[SevenNet-0 (machine-learned potential)] InYSe3 (010) surface [P21/m, #11], thickness t = 6.2 Å: γ_surf = 0.45 J m⁻²
[r2SCAN+D3(BJ)-ATM] LaO3 (100) surface [Cmcm, #63], thickness t = 10.1 Å: γ_surf = 1.45 J m⁻²
[HSE12s] Pd2PtHf (001) surface [Cmcm, #63], thickness t = 4.6 Å (remark: doubtful: it includes the strain energy of another functional's geometry): γ_surf = 1.65 J m⁻²
[PET-OMat-S (machine-learned potential)] CaAuInGa [C2/m], (100) surface, 10.4 Å film: γ_surf = 0.60 J m⁻²
[GGA-PBEsol] AlMg2Ca3 (110) surface [P4/mmm, #123], thickness t = 10.8 Å: γ_surf = 0.69 J m⁻²
[LDA] Fe5Ir [Cmmm], (100) surface, 8.1 Å film (remark: doubtful: it includes the strain energy of another functional's geometry): γ_surf = 2.94 J m⁻²
[r²SCAN] InCd2CuSe4 (010) surface [Cm, #8], thickness t = 8.4 Å: γ_surf = 0.33 J m⁻²
[HSE] Rb3BAs2 (110) surface [C2/c, #15], thickness t = 19.5 Å: γ_surf = 0.20 J m⁻²
[PET-OMat-S (machine-learned potential)] Au6Pd3Mn2 (100) surface [C2/m, #12], thickness t = 8.6 Å: γ_surf = 1.22 J m⁻²
[PET-MAD-S 1.6 (machine-learned potential)] HgNaF3 (11-20) surface [R3c, #161], thickness t = 8.8 Å: γ_surf = 0.33 J m⁻²
[vdW-DF2] Al5PAsSb3 (010) surface [Imm2, #44], thickness t = 8.4 Å (remark: doubtful: it includes the strain energy of another functional's geometry): γ_surf = 0.62 J m⁻²
[HISS+SOC] PbGeTeO6 (11-20) surface [P312, #149], thickness t = 10.2 Å (remark: doubtful: it includes the strain energy of another functional's geometry): γ_surf = 0.95 J m⁻²
[PET-MAD-S 1.6 (machine-learned potential)] RhMg2Sr (11-20) surface [R3m, #160], thickness t = 6.9 Å: γ_surf = 0.84 J m⁻²
[GGA-PBEsol] Ga2BaGe2 (100) surface [Cmcm, #63], thickness t = 8.8 Å: γ_surf = 0.73 J m⁻²
[HSE] In4PAs2Sb (100) surface [I-42m, #121], thickness t = 15.4 Å (remark: doubtful: it includes the strain energy of another functional's geometry): γ_surf = 0.96 J m⁻²
[GGA-PBEsol] Zn2Hg2MgTe5 (100) surface [Imm2, #44], thickness t = 4.4 Å: γ_surf = 0.22 J m⁻²
[r²SCAN] InPt8 (001) surface [I4/mmm, #139], thickness t = 3.9 Å: γ_surf = 1.91 J m⁻²
[GGA-PBEsol] Al4N2PAs (11-20) surface [P3m1, #156], thickness t = 5.3 Å: γ_surf = 0.68 J m⁻²
[GGA-PBEsol] VTiGe (100) surface [Pnma, #62], thickness t = 13.2 Å (remark: doubtful: the cells may be in different spin or electronic states, so their differences needn't come from the stated change): γ_surf = 2.89 J m⁻²
[BLYP] Pb2CdSeTe2 [P3m1], (11-20) surface, 10.9 Å film (remark: doubtful: it includes the strain energy of another functional's geometry): γ_surf = 0.06 J m⁻²
[r²SCAN] Zn2ZrSb (100) surface [I-4m2, #119], thickness t = 6.0 Å: γ_surf = 1.24 J m⁻²
[GGA-PBEsol] AlInCu2S2Se2 (100) surface [C2, #5], thickness t = 11.0 Å: γ_surf = 0.84 J m⁻²
[GGA-PBEsol] alpha-Zr2N2S (11-20) surface, thickness t = 5.4 Å: γ_surf = 1.78 J m⁻²
[r2SCAN+SOC] SnPd2Sc2 (0001) surface [R-3m, #166], thickness t = 14.7 Å: γ_surf = 1.36 J m⁻²